DFT results

BaZn₂O₃ (Immm); DFT (r2SCAN); mean net atomic charge of Ba from Bader analysis 1.55 e; mean net atomic charge of Zn from Bader analysis 1.26 e; mean net atomic charge of O from Bader analysis -1.36 e
LuMn2 (Cmcm); DFT (r2SCAN); plasma frequency 2.53 eV; RMS Fermi velocity 2.51 ×10⁵ m/s; λ × ρ0 20.6 ×10⁻¹⁶ Ω m²; lowest Drude plasma frequency 1.83 eV; maximum plasma frequency 3.52 eV; ρλ product along the best axis 11.4 ×10⁻¹⁶ Ω m²
Cs₂KGdAt₆ (Fm-3m); hybrid DFT (HSE06); theoretical band gap Eg 3.63 eV
LaMgPd (P-62m); DFT (r2SCAN) (remark: metallic, and in good metals electrons carry most of the heat); carrier thermal conductivity at 300 K according to the Wiedemann–Franz law 11 W/(m·K); K/G 3.01; compressional wave velocity 3.82 km s⁻¹; transverse speed of sound 1.83 km s⁻¹; mean sound speed 2.06 km s⁻¹; ΘD 213 K; minimum lattice thermal conductivity 0.50 W/(m·K)